DFT results

crystal, symmetry, case, method, CQ(⁹¹Zr) [MHz], electric field gradient asymmetry parameter, spin density integrated over the atom's Voronoi cell [electrons], local s-channel spin population (PAW-sphere projection) [electrons], d-projected spin magnetization within the atom's PAW sphere [electrons]
monoclinic ZrO2, P21/c, "Cl on O's site next to N on O's site, charge +3, spin 1/2, on the O site with 3 Zr at a mean 2.09 Å and the O site with 3 Zr at a mean 2.09 Å, about C1 symmetry, nucleus: Zr with 6 O at 2.07 to 2.34 Å and 1 N at 2.26 Å, 2.26 Å from the atom with the most spin", HSE06, 30.1, 0.76, -0.004, -0.002, -0.005